compound	space group	case	method	remark	result
CaLaPd₂As₂	P3̄m1	-	vdW-DF3-opt2	doubtful: it includes the strain energy of another functional's geometry	ΔH_f -1.11 eV atom⁻¹
ordered Hg₀.₈Cd₀.₂Se₀.₄Te₀.₆	R3m	using the Hg₄ZnSe₂Te₃ cell parameters	DFT (PBEsol)	-	theoretical band gap E_g 0.00 eV
Ru₂Co₅	R3̄m	-	SevenNet-0 (machine-learned potential)	without LO-TO splitting	maximum zone-center phonon frequency (no LO-TO splitting) 284 cm-1
K₃TaSeTe₃	Cmc2₁	39% unlike-species pairs, Cm ordering	SevenNet-0 (machine-learned potential)	-	volume 38.2 Å³/atom
BaSbAs	P2₁/m	ε = +1% along [001], all other strain components zero	DFT (PBEsol)	-	E_strain 0.567 meV per atom; uniaxial stress σ (positive in tension) 0.617 GPa
K₂MgCoH₆	P3̄m1	at 10 GPa	r2SCAN meta-GGA	-	volume 10.6 Å³/atom
Ni6AlTe2	I4mm	-	PBEsol+DMFT	-	maximum PM-phase persistent d-shell moment 0.124 Bohr magnetons; largest instantaneous d-shell magnetic moment 1.005 Bohr magnetons; mass enhancement m*/m 1.454
C6H10Cl4N4Sn	P-1	-	HSE06+D3	-	theoretical band gap E_g 2.52 eV